Computed values

PET-OMat-S (machine-learned potential) run on Te2MoO9 (P4/mmm) (remark: without LO-TO splitting) finished: maximum zone-center phonon frequency (no LO-TO splitting) = 824 cm⁻¹
PBEsol run on collapsed tetragonal CaFe2As2 (I4/mmm), -1.6% biaxial strain in the (110) plane (remark: without LO-TO splitting) finished: maximum zone-center phonon frequency (no LO-TO splitting) = 348 cm⁻¹
rVV10 run on OsIrS4 (P2/m) (remark: without LO-TO splitting) finished: maximum zone-center phonon frequency (no LO-TO splitting) = 336 cm⁻¹
Stillinger-Weber (force field) run on HgZnS2 (mercury zinc sulfide) (P3m1), -0.8% [0001] uniaxial strain (remark: without LO-TO splitting) finished: maximum zone-center phonon frequency (no LO-TO splitting) = 453 cm⁻¹